## InGaZnO4 in the amorphous phase, O atom (bonded to 3 In, 1 Ga and 1 Zn at 1.94 to 2.43 Å), quenched structure 6, no defects
LAK on r2SCAN geometries results
remark: such values missed their lab check; a learned potential made the glass
¹⁷O NMR quadrupolar coupling parameter C_Q: 1.01 MHz

## SiH2(NHtBu)2 adsorbed on dried amorphous SiO2, with strained, exposed Si and 1.4 free OH per nm², molecularly adsorbed at 0.69 per nm²
HSE06-D3//r2SCAN+rVV10 results
remark: the same calculation in r2SCAN+rVV10 missed its lab check; one small patch, and a learned potential made the glass; the surface is metastable, as it has a lower form
E_ads (negative for stable adsorption): -1.99 eV

## pristine (-111) facet of m-HfO2, C atom (bonded to 3 H and N; one of 5 alike) of intact adsorbed HfCp(NMe2)3, coverage 0.76 × 10¹⁴ cm⁻²
PBEsol ΔSCF on r2SCAN+rVV10 geometries results
remark: its lab check passed, but had no case like this
C 1s XPS binding energy referred to the vacuum level of the surface before adsorption and calibrated to a single measured peak: 290.20 eV

## Ru(10-11) with adsorbed CH3C(O)C(CH)CH2
r2SCAN+rVV10//rev-vdW-DF2 results
remark: the same calculation in rev-vdW-DF2 missed its lab check
formation energy taking CH4(g), H2O(g) and H2(g) as reference states: 3.66 eV